First-principles data

| Compound | Space group | System | Theory | Principal ¹⁴N hyperfine value (smallest in size) [MHz] | Principal ¹⁴N hyperfine value (middle in size) [MHz] | Principal ¹⁴N hyperfine value (largest in size) [MHz] | Core-polarization part of the isotropic ¹⁴N hyperfine coupling [MHz] |
|---|---|---|---|---|---|---|---|
| wurtzite AlN | P63mc | Ga on Al's site next to Mg on Al's site, charge 0, spin 1/2, about Cs symmetry, nucleus: N with 4 Al at 1.89 to 1.90 Å, 2.9 Å from the atom with the most spin, mean of 2 alike | HSE06 | -0.33 | -0.37 | 8.82 | -2.94 |